Task: estimate the transition-state theory on HSE06-D3(BJ)//r2SCAN+rVV10 result for the reaction F* + Hf(MeCp)2Me(OMe) → OMe* + Hf(MeCp)2MeF (Hf(MeCp)2Me(OMe) = methoxo(methyl)bis(methylcyclopentadienyl)hafnium) on amorphous HfO2 with 6.7 F per nm² (1.19 nm² cell, gas at 10 Pa) (remark: not checked against measurements; one patch of a glass that a learned potential made; the slab has a lower form).
Answer: Arrhenius activation energy of desorption of the gaseous product (250 °C) 1.19 eV and log10 of the rate constant of desorption of the gaseous product in s⁻¹ (250 °C) 7.8

Task: estimate the transition-state theory on ωB97M-V//r2SCAN+rVV10 result for the reaction O-H* + Ni(dmap)2 → O-Ni(dmap)* + Hdmap (Ni(dmap)2 = bis(1-dimethylamino-2-propoxo)nickel) on methylated a-SiO₂ (SiOCH model) with 2.8 Si-CH₃ and 1.4 OH per nm² (1.45 nm² supercell, gas pressure 10 Pa) (remark: not checked against measurements; one patch of a glass that a learned potential made; the slab may have a lower form).
Answer: Arrhenius activation energy of desorption of the gaseous product (250 °C) 1.37 eV and log10 of the rate constant of desorption of the gaseous product in s⁻¹ (250 °C) 6.2